First-principles data

rVV10 run on In₂Se₅S in #1 finished: shear modulus (Hill average) = 10.68 GPa, Young's modulus (Hill average) = 27.83 GPa, highest zone-centre vibration of the computed cell = 267.8 cm⁻¹, energy of mixing from InSe3 and InS3 in the P1 structure = -6.821 meV/atom, Poisson's ratio (Hill average) = 0.303
PET-OMat-S+D3(BJ) (machine-learned potential) run on CrAs2 in P-6m2 finished: shear modulus (Hill average) = 41.42 GPa, Young's modulus (Hill average) = 107.3 GPa, elastic constant C11 = 94.18 GPa, elastic constant C12 = 52.48 GPa, elastic constant C13 = 74.79 GPa, elastic constant C33 = 318.0 GPa
MACE-MPA-0 (machine-learned potential) run on Au₅Se in #189 finished: shear modulus (Hill average) = 9.13 GPa, Young's modulus (Hill average) = 26.68 GPa, elastic constant C11 = 126.0 GPa, elastic constant C12 = 111.7 GPa, elastic constant C13 = 110.0 GPa, elastic constant C33 = 136.9 GPa
PBE0 run on Na₂Ag₂Br₃I in #123 finished: shear modulus (Hill average) = 10.71 GPa, Young's modulus (Hill average) = 28.39 GPa, highest zone-centre vibration of the computed cell = 187.5 cm⁻¹, Poisson's ratio (Hill average) = 0.325, longitudinal speed of sound in a polycrystal = 2.931 km/s, transverse speed of sound in a polycrystal = 1.493 km/s
PET-MAD-S 1.6 (machine-learned potential) run on CSi2Ge2 in Cm finished: shear modulus (Hill average) = 71.85 GPa, Young's modulus (Hill average) = 176.3 GPa, Poisson's ratio (Hill average) = 0.227, Vickers hardness (empirical estimate) = 10.85 GPa, longitudinal speed of sound in a polycrystal = 6.918 km/s, transverse speed of sound in a polycrystal = 4.113 km/s
DFT (PBEsol) run on BeO in #176 finished: shear modulus (Hill average) = 98.33 GPa, Young's modulus (Hill average) = 248.0 GPa, elastic constant C11 = 285.7 GPa, elastic constant C12 = 107.7 GPa, elastic constant C13 = 104.1 GPa; vs observed: BeO (P63mc): Young's modulus = 400 GPa (ceramic, hot pressed); BeO (wurtzite, P63mc): shear modulus = 165.33 GPa (298 K, Hill average from single-crystal constants, ultrasonic pulse)
PET-MAD-S 1.6 (machine-learned potential) run on BeZnS₂ in #26 finished: shear modulus (Hill average) = 46.82 GPa, Young's modulus (Hill average) = 118.5 GPa, energy relative to the I-42d structure = 15.05 meV/atom, Poisson's ratio (Hill average) = 0.265, longitudinal speed of sound in a polycrystal = 6.565 km/s, transverse speed of sound in a polycrystal = 3.712 km/s
SevenNet-0 (machine-learned potential) run on YZn₃As₃ in #194 finished: shear modulus (Hill average) = 24.08 GPa, Young's modulus (Hill average) = 63.91 GPa, elastic constant C11 = 104.9 GPa, elastic constant C12 = 54.14 GPa, elastic constant C13 = 36.53 GPa, elastic constant C33 = 94.18 GPa
PET-OMat-S (machine-learned potential) run on TaTiGe₂ in #10 finished: shear modulus (Hill average) = 50.53 GPa, Young's modulus (Hill average) = 134.8 GPa, Poisson's ratio (Hill average) = 0.334, longitudinal speed of sound in a polycrystal = 4.667 km/s, transverse speed of sound in a polycrystal = 2.328 km/s, elastic Debye temperature = 304.5 K
PET-OMat-S (machine-learned potential) run on CuBiHfS₄ in #74 finished: shear modulus (Hill average) = 30.81 GPa, Young's modulus (Hill average) = 79.49 GPa, Poisson's ratio (Hill average) = 0.290, longitudinal speed of sound in a polycrystal = 4.127 km/s, transverse speed of sound in a polycrystal = 2.244 km/s, elastic Debye temperature = 264.2 K
EAM (force field) run on Ta₄W₃ in #139 finished: shear modulus (Hill average) = 96.66 GPa, Young's modulus (Hill average) = 254.7 GPa, elastic constant C11 = 331.2 GPa, elastic constant C12 = 182.1 GPa, elastic constant C13 = 182.3 GPa, elastic constant C33 = 338.1 GPa
rVV10 run on SiSbTe₃ in #148 finished: shear modulus (Hill average) = 13.90 GPa, Young's modulus (Hill average) = 35.56 GPa, elastic constant C11 = 61.21 GPa, elastic constant C12 = 20.03 GPa, elastic constant C13 = 15.85 GPa, elastic constant C33 = 30.56 GPa
PET-MAD-S 1.6 (machine-learned potential) run on InGaSb₂ in #26 finished: shear modulus (Hill average) = 24.02 GPa, Young's modulus (Hill average) = 61.11 GPa, Poisson's ratio (Hill average) = 0.272, Vickers hardness (empirical estimate) = 3.627 GPa, longitudinal speed of sound in a polycrystal = 3.710 km/s, transverse speed of sound in a polycrystal = 2.076 km/s
MACE-MPA-0 (machine-learned potential) run on In₄PAs₂Sb in #160 finished: shear modulus (Hill average) = 19.28 GPa, Young's modulus (Hill average) = 51.26 GPa, elastic constant C11 = 82.08 GPa, elastic constant C12 = 36.60 GPa, elastic constant C13 = 31.55 GPa, elastic constant C33 = 87.26 GPa
PET-OMAD-S (machine-learned potential) run on ZnInAlSe₃Te in #1 finished: shear modulus (Hill average) = 20.85 GPa, Young's modulus (Hill average) = 52.54 GPa, Poisson's ratio (Hill average) = 0.260, longitudinal speed of sound in a polycrystal = 3.543 km/s, transverse speed of sound in a polycrystal = 2.019 km/s, elastic Debye temperature = 224.1 K
PET-OMat-S (machine-learned potential) run on ZrTi₃Ag₂Cu₂ in #107 finished: shear modulus (Hill average) = 44.80 GPa, Young's modulus (Hill average) = 118.6 GPa, highest zone-centre vibration of the computed cell = 274.5 cm⁻¹, energy of mixing from Ti2AgCu and Zr2AgCu in the P4mm structure = 18.07 meV/atom, Poisson's ratio (Hill average) = 0.324, longitudinal speed of sound in a polycrystal = 4.878 km/s
DFT (PBEsol) run on Ba₂ZrPdO₆ in #225 finished: shear modulus (Hill average) = 96.14 GPa, Young's modulus (Hill average) = 242.1 GPa, elastic constant C11 = 330.1 GPa, elastic constant C12 = 85.96 GPa, elastic constant C44 = 81.89 GPa
DFT (r2SCAN) run on tetragonal SnTiO3 in P4mm finished: shear modulus (Hill average) = 39.31 GPa, Young's modulus (Hill average) = 100.8 GPa, elastic constant C11 = 196.7 GPa, elastic constant C12 = 90.54 GPa, elastic constant C13 = 56.22 GPa, elastic constant C33 = 58.69 GPa
DFT (PBEsol) run on CaZn2O3 in Immm finished: shear modulus (Hill average) = 52.87 GPa, Young's modulus (Hill average) = 140.4 GPa, Poisson's ratio (Hill average) = 0.328, longitudinal speed of sound in a polycrystal = 6.239 km/s, transverse speed of sound in a polycrystal = 3.155 km/s
PET-OMat-S (machine-learned potential) run on ScTiSi in P4/nmm finished: shear modulus (Hill average) = 49.91 GPa, Young's modulus (Hill average) = 127.8 GPa, elastic constant C11 = 138.9 GPa, elastic constant C12 = 88.14 GPa, elastic constant C13 = 54.15 GPa, elastic constant C33 = 204.6 GPa
PET-MAD-S 1.6 (machine-learned potential) run on Ga6AlN7 in R3m finished: shear modulus (Hill average) = 113.2 GPa, Young's modulus (Hill average) = 283.8 GPa, elastic constant C11 = 377.3 GPa, elastic constant C12 = 115.8 GPa, elastic constant C13 = 82.69 GPa, elastic constant C33 = 410.9 GPa
PET-OMat-S (machine-learned potential) run on Nb₅Al in #65 finished: shear modulus (Hill average) = 46.55 GPa, Young's modulus (Hill average) = 127.1 GPa, Poisson's ratio (Hill average) = 0.366, longitudinal speed of sound in a polycrystal = 5.380 km/s, transverse speed of sound in a polycrystal = 2.476 km/s, elastic Debye temperature = 317.4 K
PET-OMAD-S (machine-learned potential) run on AuAgSb₄ in #10 finished: shear modulus (Hill average) = 24.48 GPa, Young's modulus (Hill average) = 65.96 GPa, Poisson's ratio (Hill average) = 0.347, longitudinal speed of sound in a polycrystal = 3.410 km/s, transverse speed of sound in a polycrystal = 1.649 km/s, elastic Debye temperature = 190.4 K
DFT (PBEsol) run on CuAgHgGeS₄ in #82 finished: shear modulus (Hill average) = 22.40 GPa, Young's modulus (Hill average) = 60.93 GPa, highest zone-centre vibration of the computed cell = 360.6 cm⁻¹, energy of mixing from Cu2HgGeS4 and Ag2HgGeS4 in the I-42m structure = -0.453 meV/atom, Poisson's ratio (Hill average) = 0.360, longitudinal speed of sound in a polycrystal = 4.242 km/s